Simulation summary

| Crystal | Case | Theory | Remark | Result |
|---|---|---|---|---|
| HF adsorbed on hydroxylated α-Al2O3(0001), with 15.3 bridging OH per nm² | coverage 0.73 per nm², intact | r2SCAN+rVV10 | not checked against measurements | adsorption energy (negative if bound) -0.95 eV |
| atomic Cl adsorbed on bare tetragonal SrTiO3(001), SrO-ended | adsorbate loading of 0.83 per nm² | RPBE-D3//r2SCAN+rVV10 | not checked against measurements; the real surface's reconstruction is left out | adsorption energy (negative if bound) -2.32 eV; adsorption energy (against half a free Cl2 molecule) -1.03 eV |
| ZnEt2 adsorbed on hydroxylated wurtzite ZnO(0001), with 5.6 bridging OH per nm² | molecular adsorbate, areal density 0.92 nm⁻² | HSE06-D3//r2SCAN+rVV10 | not checked against measurements; the slab has an unscreened polarization field; at best metastable, as a reacted form is lower in r2SCAN+rVV10; a bond of the surface opens | adsorption energy (negative if bound) -1.61 eV |
| SiH4 adsorbed on bare monoclinic HfO2(001) | coverage 0.95 per nm², intact | rev-vdW-DF2//r2SCAN+rVV10 | not checked against measurements; the surface is metastable, as it has a lower form; at best metastable, as a reacted form is lower in r2SCAN+rVV10; a bond of the surface opens | adsorption energy (negative if bound) -1.21 eV |
| Hf(OiPr)4 adsorbed on α-cristobalite SiO2(101) with 4.9 single silanols per nm² | molecular adsorbate, areal density 0.61 nm⁻² | RPBE-D3//r2SCAN+rVV10 | the same calculation in r2SCAN+rVV10 missed its lab check; counts from the monomer, though the vapour can be largely dimers; at best metastable, as a reacted form is lower in r2SCAN+rVV10 | adsorption energy (negative if bound) -1.36 eV |
| acetic acid adsorbed on Si(111), with one Cl on each top Si atom | molecular adsorbate, areal density 0.87 nm⁻² | rev-vdW-DF2//r2SCAN+rVV10 | not checked against measurements | adsorption energy (negative if bound) -0.22 eV |
| atomic F adsorbed on bare NiSi(010), in the setting Pnma, whose b is the shortest axis | adsorbate loading of 0.89 per nm² | r2SCAN+rVV10 | not checked against measurements; the thin slab distorts; the surface is metastable, as it has a lower form | adsorption energy (negative if bound) -5.57 eV; adsorption energy (against half a free F2 molecule) -4.71 eV |
| SiH2Br2 adsorbed on Si-terminated tetragonal WSi2(112) | - | rev-vdW-DF2 | this method missed its lab check | adsorption energy (negative if bound) -0.47 eV; formation energy (against HBr(g), SiH4(g) and H2(g)) -1.99 eV |
| SiCl4 adsorbed on a β-Si3N4(0001) surface terminated with 6.0 NH2 nm⁻² and 6.0 NH nm⁻² | molecular adsorbate, areal density 0.67 nm⁻² | RPA@PBEsol//r2SCAN+rVV10 | not checked against measurements | adsorption energy (negative if bound) -0.14 eV |
| adsorbed CH3Cl on silicon-terminated MoSi2(10-11) (hexagonal polymorph) | - | r2SCAN+rVV10//rev-vdW-DF2 | the same calculation in rev-vdW-DF2 missed its lab check | adsorption energy (negative if bound) -0.37 eV; formation energy (against CH4(g), HCl(g) and H2(g)) 0.58 eV |
| Si(OEt)4 adsorbed on bare rutile SnO2(110) | molecular adsorbate, areal density 0.78 nm⁻² | ωB97M-V//r2SCAN+rVV10 | not checked against measurements; depends on the slab's thickness; at best metastable, as a reacted form is lower in r2SCAN+rVV10 | adsorption energy (negative if bound) -2.99 eV |
| H2 adsorbed on Al-terminated θ-CuAl2(001) precovered with 2.7 (Cp) per nm² | lateral cell area: 1.83 nm² | r2SCAN+rVV10//rev-vdW-DF2 | the same calculation in rev-vdW-DF2 missed its lab check on clean surfaces | adsorption energy (negative if bound) -0.06 eV |
| (1,3-cyclohexadiene)(methylcyclopentadienyl)iridium adsorbed on Ir(111), with a quarter layer of O in fcc hollows (2×2) | coverage 0.98 per nm², intact | r2SCAN+rVV10 | not checked against measurements | adsorption energy (negative if bound) -1.56 eV |
| 3-hexyne adsorbed on bare Mo(110) | molecular adsorbate, areal density 0.89 nm⁻² | r2SCAN+rVV10 | this method missed its lab check | adsorption energy (negative if bound) -4.51 eV |
| CoCp2 adsorbed on Si0.5Ge0.5(100)-(2×1), with one Cl on each dimer atom | coverage 0.82 per nm², intact | rev-vdW-DF2//r2SCAN+rVV10 | not checked against measurements; the gap nearly closes, so it's sensitive to the cell and method; one random arrangement of the alloy | adsorption energy (negative if bound) -1.01 eV |
| AlMe2Cl adsorbed on fluorinated monoclinic ZrO2(001), with 7.5 bridging F per nm² | molecular adsorbate, areal density 0.93 nm⁻² | RPBE-D3//r2SCAN+rVV10 | not checked against measurements; counts from the monomer, though the vapour can be largely dimers | adsorption energy (negative if bound) -1.54 eV |